Cu2 Ru1 Ta1 (space group I4/mmm), (100)-oriented surface, t_film = 7.3 Å by GGA-PBEsol => E_vac − E_F 4.7 eV
Al4 Ir2 Mn1, slab cut parallel to the (0001) plane, approximately 13 Å thick, indexed in the ordered unit cell, with In on the outermost Al sites by LDA => E_vac − E_F 4.2 eV